Simulation summary

Compound & Space group & System & Functional & Remark & Result \\
\hline
BaSn$_{2}$Te$_{3}$ & C2/c & (100) surface plane, 14.0-Å-thick slab & PET-OMat-S (machine-learned potential) & - & surface energy 0.21 J/m² \\
laurionite-type HPbOI & - & (010) surface plane, 10.4-Å-thick slab & HSE06 & - & computed direct gap E$_{g}$,dir 3.770 eV \\
PdCu$_{6}$Zn & P$\bar{6}$m2 & tin at the zinc position (SnZn), 1 of 6 replaced & PBEsol & - & electronic DOS in a window of about ±0.4 eV centered on the Fermi energy 0.327 states/eV per atom \\
Ra$_{2}$Sn & Fm$\bar{3}$m & (111) surface plane, 9.8-Å-thick slab & PBEsol & doubtful & vacuum work function 2.12 eV \\
NbMoSe$_{2}$Te$_{2}$ & P$\bar{6}$m2 & iron at the niobium position (FeNb), 1 of 4 replaced & rev-vdW-DF2 & - & electronic DOS in a window of about ±0.4 eV centered on the Fermi energy 0.441 states/eV per atom \\
YV2Al4 & I4/mmm & neutral V vacancy, 28-atom cell & r2SCAN & doubtful & mean radial displacement of the defect's first coordination shell (positive outward) 0.005 angstrom; displacement d$_{max}$ of the most displaced host atom 0.054 angstrom \\
HfSnS$_{2}$Te$_{2}$ & P$\bar{3}$m1 & neutral tin antisite on the tellurium site (SnTe), calculated in a cell of 24 atoms & HSE06+D3(BJ) & - & electronic DOS in a window of about ±0.4 eV centered on the Fermi energy 0.392 states/eV per atom \\
Mo$_{2}$V$_{2}$S$_{5}$Se$_{3}$ & Pm & antimony at the vanadium position (Sb$_{\mathrm{V}}$) (next to 1 S and 5 Se), 1 of 4 replaced & r²SCAN+D3(BJ) & - & substitution energy 4.74 eV \\
YNbSn & P4/nmm & - & MACE-MPA-0 (machine-learned potential) & doubtful: the cell is unstable against strain in DFT & Voigt–Reuss–Hill shear modulus 37.33 GPa; E$_{VRH}$ 97.04 GPa; elastic tensor component C$_{11}$ 112.5 GPa; elastic tensor component C$_{12}$ 88.43 GPa; elastic tensor component C$_{13}$ 49.59 GPa; elastic tensor component C$_{33}$ 128.5 GPa \\
Rh$_{5}$Ge$_{3}$ & Pbam & - & optPBE-vdW & - & electronic DOS in a window of about ±0.4 eV centered on the Fermi energy 0.531 states/eV per atom \\
CoNi$_{4}$Al$_{5}$ & C2/m & (100) surface plane, 11.7-Å-thick slab & MEAM (force field) & - & surface energy 2.02 J/m² \\
ZrNb2C2 & - & (100) film, about 10 Å thick (on the ordered crystal's own axes), with Ge for the outermost C & PBEsol & - & vacuum work function 4.57 eV \\